HSE06 on r2SCAN geometries run on amorphous InGaZnO4 (a-InGaZnO4), Zn atom (bonded to 3 O at 1.88 to 1.89 Å), defect-free, quenched sample 3 (remark: such values missed their lab check; a learned potential made the glass) finished: ⁶⁷Zn NQCC (C_Q) = 52.7 MHz